Q: What does PBE give for the (100) face of B19 IrMo (space group #51) (13.4 Å film)?
A: The average nearest-neighbor distance is 2.654 Å, the film thickness (nucleus to nucleus) is 11.03 Å and the shortest nearest-neighbor distance is 2.632 Å.

Q: What does LDA give for a Hg-on-Sc substitution in hexagonal Al₂ScN₃ (space group #186) (1 in 6) (remark: doubtful: it includes the strain energy of another functional's geometry)?
A: The substitutional energy is 6.83 eV.

Q: What does PBEsol give for the (100) face of orthorhombic PdPtGeSi (space group #31) (7.2 Å film)?
A: The WF is 4.77 eV.

Task: estimate the PBE+D3(BJ) result for NbWS4 (space group C2/m).
Answer: a-axis lattice constant 24.51 Å, lattice constant b 3.231 Å, unit-cell edge length c 5.603 Å, mass density 6.224 g/cc, average nearest-neighbor distance 2.417 Å and angle between the a and c axes of the conventional cell 103.2 °

Task: estimate the r2SCAN result for the (001) face of monoclinic CoRh (space group #12) (15.8 Å film) (remark: doubtful: it includes the strain energy of another functional's geometry).
Answer: surface formation energy 2.32 J/m2

Q: What does revPBE give for the (100) face of monoclinic WGeSi (space group #12) (8.3 Å film)?
A: The WF is 4.33 eV.

Q: What does rSCAN give for the (101) surface of KInTe2 (space group I4/mcm) (5.7 Å film)?
A: The E_vac − E_VBM is 4.73 eV.

Q: What does PET-OMat-S+D3(BJ) (machine-learned potential) give for Sb substituting for S (site 2 of 2) in In2SeS (space group Pm) (1 in 8)?
A: The substitutional energy is 1.93 eV.

Task: estimate the LDA result for a nanosheet of tetragonal ZnPbO₂ (space group #99) (4 layers) (remark: doubtful).
Answer: WF 4.54 eV

Q: What does PBEsol give for Al substituting for Sn in SnGeTe2 (space group Cm) (1 in 9) (remark: doubtful: the cells may differ in a second way, such as a distortion that only some of them made, so their differences needn't come from the stated change)?
A: The substitutional energy is 0.33 eV.

Q: What does LDA give for Cu2TeSe (space group P3m1)?
A: The near-Fermi-level density of states (DOS, window half-width ≈ 0.4 eV) is 0.335 states/eV per atom.

Q: What does PBE give for a neutral Ba vacancy in BaSi2 (space group P6/mmm) (36-atom cell, Ba-rich) (remark: doubtful: it includes the strain energy of another functional's geometry)?
A: The formation energy E_f is 2.53 eV.